When La4PtO7 [C2/m] is calculated with r²SCAN, the band gap pressure coefficient is 14.9 meV/GPa, the calculated derivative of the band gap with respect to ln V is -1.78 eV, the calculated derivative of the smallest direct gap with respect to ln V is -3.11 eV and the bulk modulus B is 119 GPa.

We ran r²SCAN+rVV10 on monoclinic Zr4SiTe5 [C2/m, no. 12] and found that its product of resistivity and electron mean free path along the least favourable axis is 87.7 ×10⁻¹⁶ Ω m².